DFT results

[EAM (force field)] Au7PdCu (P-31c): incompressibility = 168 GPa
[DFT-HSE06] BaCa2Al (Cmcm): incompressibility = 20 GPa